Simulation summary

Crystal & Case & Method & Remark & Result \\
\hline
amorphous mixed oxide of indium, gallium and zinc in the atomic proportions 4:1:1 & O atom (of a hydroxyl; neighbours Ga at 1.85 Å (which has 4 O), In at 2.16 Å (4 O); H at 1.007 Å; 1.01 Å from the defect) at an O vacancy holding two H (charge +2; as one H on metal and a hydroxyl; the missing O was bonded to 2 In, 1 Ga and 1 Zn; nearest metals In at 1.6 Å, Ga at 2.4 Å, In at 2.5 Å, Zn at 2.8 Å and In at 3.7 Å) & HSE06 on r2SCAN geometries & such values missed their lab check; a learned potential made the glass & quadrupole coupling C_Q of ¹⁷O 5.63 MHz; field-gradient asymmetry η 0.59 \\
amorphous In-Ga-Zn oxide (In:Ga:Zn = 1:4:1) & 12 non-hydroxyl O atoms (those within 4 Å of the defect) at interstitial H (charge +1; as a hydroxyl; nearest metals Ga at 2.3 Å, Zn at 2.5 Å, Ga at 2.5 Å, Ga at 2.5 Å and Zn at 2.8 Å) & r2SCAN & not checked against measurements; a learned potential made the glass; without the cell's charged background, about 0.2 eV higher per unit of positive charge & mean initial-state O 1s binding-energy shift (relative to the same atoms without the defect) 0.10 eV \\
cubic boron nitride & O-for-N substitution (O$_\text{N}$), spin-polarized, total moment 0 μB at charge state +1 and 1 μB at charge state 0 & r2SCAN & one charge is never the lowest (negative U); such values missed their lab check & relaxation energy (charge +1, from the geometry of charge 0) 0.97 eV; Huang Rhys factor (charge +1, from the geometry of charge 0) 12; effective phonon energy (charge +1, along the +1/0 configuration coordinate) 74 meV; effective phonon energy (charge 0, along the +1/0 configuration coordinate) 59 meV; emission width at 0 K (hole capture at charge 0) 0.60 eV \\
bare TiN(100) & reaction Mo(NMe2)4 → C8H23MoN4* + H* (by C-H scission, on the surface's metal atoms; Mo(NMe2)4 = tetrakis(dimethylamido)molybdenum) at a full inhibitor layer of bis(dimethylamino)dimethylsilane (bound by SiMe2(NMe2)2 → SiC4H12N* + C2H6N*; 1.1 per nm²), 1.78 nm² cell, gas at 10 Pa & transition-state theory on rev-vdW-DF2//r2SCAN+rVV10 & not checked against measurements; its electronic state is in doubt; with estimated vibrations & Arrhenius activation energy of the reaction from the adsorbed state (250 °C) 1.69 eV; log10 of the rate constant of the reaction from the adsorbed state in s⁻¹ (250 °C) -8.2; log10 of the reaction probability per collision (250 °C) -22.1 \\